Computed values

- BN, lattice N atom given an initial recoil energy, hexagonal BN structure, bonded to 3 B, 192-atom cell at 0 K, at r2SCAN+rVV10's lattice, kicked about 3° off [10-10], 57° from pointing at a bonded neighbour, on a line that passes 0.1 Å from the B atom 2.9 Å ahead, one trajectory after a recoil of 32.6 eV: r2SCAN molecular dynamics number of vacant B sites left 0.00, number of vacant N sites left 1, number of atoms left out of place (interstitial, shifted or on another element's site) 2, number of atoms that took a like atom's site 0.00, final distance of the struck atom from its site 2.6 Å